DFT results

Task: estimate the LAK on r²SCAN geometries result for an In atom (neighbours O at 2.10, 2.11, 2.17, 2.17 and 2.35 Å; H at 2.17 Å; nearest metal Zn at 3.08 Å; 2.17 Å from the defect) at an O vacancy holding one H (charge 0; as H on metal; the missing O was bonded to 2 In, 1 Ga and 1 Zn; nearest metals Zn at 1.9 Å, Ga at 1.9 Å, In at 2.0 Å, In at 2.4 Å and Zn at 3.2 Å) in InGaZnO4 quenched into the amorphous state at 3 K ps⁻¹ (remark: not checked against measurements; a learned potential made the glass; it may ionize in a larger cell; the isotropic part lacks core polarization; this form is never the stable one in HSE06).
Answer: isotropic ¹¹⁵In hyperfine coupling 77.0 MHz, principal ¹¹⁵In hyperfine value (smallest in size) 68.0 MHz, principal ¹¹⁵In hyperfine value (middle in size) 70.0 MHz and principal ¹¹⁵In hyperfine value (largest in size) 93.0 MHz

Q: What does HISS give for a substitutional Sc dopant in silicon (net spin 0 μB at charge +1 and 1 μB at charge 0, in a metastable form at charge 0) (remark: it has rearranged away from the named sites; such values missed their lab check)?
A: The emission width at 0 K (electron capture at charge +1) is 0.12 eV and the emission width at 0 K (hole capture at charge 0) is 0.11 eV.

Task: estimate the CCSD(T) with measured sublimation enthalpies result for molybdenum growth via MoO2I2(gas) + 3/2 HCHO(gas) → Mo(solid) + 3/2 CO2(gas) + 1/2 H2O(gas) + 2 HI(gas).
Answer: reaction enthalpy at 298 K -1.09 eV

Q: What does r²SCAN ΔSCF on r²SCAN+rVV10 geometries give for a Zr atom (in Cl3Zr; bonded to 3 Cl, and to O of the surface) of reacted ZrCl4 (split into Cl3Zr (on O) and Cl (on Si)) on dried amorphous SiO2 substrate with exposed, strained silicon sites and 1.4 × 10¹⁴ free OH groups per cm² (coverage 0.69 per nm²) (remark: not checked against measurements; one small patch, and a learned potential made the glass; the surface is metastable, as it has a lower form; other products may be lower; less sure for a transition metal in a compound)?
A: The core-level Zr 3d5/2 binding-energy shift (relative to Zr bonded to 4 Cl in gaseous ZrCl4) is -0.84 eV, the initial-state part of the Zr 3d5/2 shift (relative to Zr bonded to 4 Cl in gaseous ZrCl4) is -0.30 eV and the final-state (screening) part of the Zr 3d5/2 shift (relative to Zr bonded to 4 Cl in gaseous ZrCl4) is -0.54 eV.

Task: estimate the r²SCAN+rVV10 result for a freestanding (100)-oriented Hf0.5Zr0.5O2 thin film 6 cation layers thick, cut from the ferroelectric orthorhombic Pca2_1 phase (polar axis c, Hf and Zr in alternate planes, 2×1 cell, bare) (remark: not checked against measurements).
Answer: effective coordination number in cation layer 1 (counted from the polarization's positive face) 4.8, effective coordination number in cation layer 2 (counted from the polarization's positive face) 6.1, effective coordination number in cation layer 3 (counted from the polarization's positive face) 6.5, effective coordination number in cation layer 4 (counted from the polarization's positive face) 6.6, effective coordination number in cation layer 5 (counted from the polarization's positive face) 6.5 and effective coordination number in cation layer 6 (counted from the polarization's positive face) 4.9

Q: What does HSE06 on r²SCAN+rVV10 geometries give for Ba-doped antipolar orthorhombic Pbca ZrO2 with 3.12% Ba on the cation sites and 1.56% charge-compensating O vacancies on the O sites (clamped to the polar phase's (001) plane at -3% biaxial strain, in its own lowest orientation, one quasi-random Zr31BaO63 cell) (remark: not checked against measurements)?
A: The energy relative to the polar Pca21 film is -74.7 meV per formula unit.

Task: estimate the HSE06 on r²SCAN geometries result for Te-doped InAs (F-43m, 6.6×10²⁰ cm⁻³, 3.7% of As sites substituted) (periodic array of neutral dopants, at the undoped r2SCAN+rVV10 lattice, no spin-orbit coupling) (remark: this method missed its lab check).
Answer: calculated change in the band gap (undoped host with as many electrons in jellium) -0.038 eV

Task: estimate the HSE06 on r²SCAN+rVV10 geometries result for polar orthorhombic (Pca21) Hf0.5Zr0.5O2 with Te on 3.12% of the cation sites (stress-free, one quasi-random Zr16Hf15TeO64 cell, uniform polarization reversal through the tetragonal structure) (remark: not checked against measurements).
Answer: switching barrier 65.4 meV per formula unit

Q: What does transition-state theory on r²SCAN+rVV10 give for the reaction O-H* + RuO4 → O-RuO3(OH)* on model ruthenium native oxide, disordered RuO2 on Ru(0001), OH density 3.8 per nm² (1.57 nm² cell, gas at 10 Pa) (remark: this method missed its lab check on sticking probabilities; a structure isn't fully relaxed; includes a rearrangement of the surface; its electronic state is in doubt; one patch of a glass that a learned potential made; other bonds change too; the product can fall back, so it assumes a further step that takes 1 s)?
A: The log10 of the net rate per site in s⁻¹, ignoring competing reactions (150 °C) is 4.3, the log10 of the net rate per site in s⁻¹, ignoring competing reactions (250 °C) is 4.1, the log10 of the net rate per site in s⁻¹, ignoring competing reactions (350 °C) is 3.7 and the log10 of the net rate per site in s⁻¹, ignoring competing reactions (450 °C) is 3.2.

Task: estimate the transition-state theory on rev-vdW-DF2//r²SCAN+rVV10 result for the reaction O-[C3H9Si]* + Ru(EtCp)2 → O-Ru(EtCp)* + [C3H9Si]EtCp (Ru(EtCp)2 = bis(ethylcyclopentadienyl)ruthenium) at a full inhibitor layer of (dimethylamino)trimethylsilane (bound by SiMe3(NMe2) + H* → SiC3H9* + C2H7N; 2.8 per nm²), less one molecule per cell, on Cu2O(100) with 5.6 bridging OH per nm² (a model of copper's native oxide) (1.43 nm² cell, gas at 10 Pa) (remark: not checked against measurements; from a constrained structure, not a true saddle; the final products' energy is unknown; with estimated vibrations).
Answer: log10 of the net rate per site in s⁻¹, ignoring competing reactions (150 °C) -54.0, log10 of the net rate per site in s⁻¹, ignoring competing reactions (250 °C) -44.0 and log10 of the net rate per site in s⁻¹, ignoring competing reactions (350 °C) -37.1

Q: What does rev-vdW-DF2 give for NH* dissociation into H* and N* on Rh(111) with 6.0 preadsorbed NH per nm² (1.01 nm² cell) (remark: the layer rearranges into a higher form than its reference, and a lower one may exist)?
A: The N-H distance in the transition state (breaking bond) is 1.50 Å, the magnitude of the transition state's imaginary frequency (rigid slab) is 1054 cm-1, the net Bader charge on the adsorbate in the transition state is -0.58 e and the zero-point correction to the forward barrier is -0.16 eV.

Task: estimate the scalar-relativistic r²SCAN result for the magnesium–arsenic neutral-atom pair in isolation (lowest electronic state found, relative to the separate atoms) (remark: not checked against measurements).
Answer: interaction energy (1.1 Å apart) 43.71 eV, interaction energy (1.2 Å apart) 30.18 eV, interaction energy (1.3 Å apart) 21.20 eV, interaction energy (1.4 Å apart) 14.98 eV, interaction energy (1.5 Å apart) 10.56 eV and interaction energy (1.6 Å apart) 7.109 eV

Task: estimate the DD-RSH-CAM result for a Cu interstitial defect in ordered GeSe0.75S0.25 (space group P-1) (an ordered alloy).
Answer: distance from the Cu atom to its nearest neighbour, Ge (charge +1) 2.39 Å

Task: estimate the transition-state theory on r²SCAN+rVV10 result for the reaction Si2H6 → SiH2(SiH3)* + H* (opening one of the surface's Si-Ge bonds) on Cl-covered Si0.5Ge0.5(100)-(2×1) in which both atoms of every dimer carry one Cl each (1.22 nm² cell, gas at 10 Pa) (remark: this method missed its lab check on sticking probabilities; a lower path may exist; a lower, reacted state exists; one random arrangement of the alloy; the product can fall back, so it assumes a further step that takes 1 s; with estimated vibrations).
Answer: log10 of the net rate per site in s⁻¹, ignoring competing reactions (150 °C) -20.1, log10 of the net rate per site in s⁻¹, ignoring competing reactions (250 °C) -16.2, log10 of the net rate per site in s⁻¹, ignoring competing reactions (350 °C) -14.9 and log10 of the net rate per site in s⁻¹, ignoring competing reactions (450 °C) -14.6

Task: estimate the ωB97X-D3(BJ) result for gaseous Nb(OH)4⁻ (singlet, anion of: tetrahydroxoniobium).
Answer: zero-point energy 1.386 eV

Q: What does transition-state theory on rev-vdW-DF2//r²SCAN+rVV10 give for the reaction [S]* + MoCp2H2 → H* + [S]MoH(C5H5)2* (MoCp2H2 = bis(cyclopentadienyl)dihydridomolybdenum) at a full inhibitor layer of butanethiol (bound by BuSH → C4H9* + S* + ½ H2; 2.7 per nm²) on W (110), bare (1.48 nm² cell, gas at 10 Pa) (remark: not checked against measurements; a spectator ligand has slipped on or left its metal; with estimated vibrations)?
A: The log10 of the rate constant of the reaction from the adsorbed state in s⁻¹ (250 °C) is -13.3.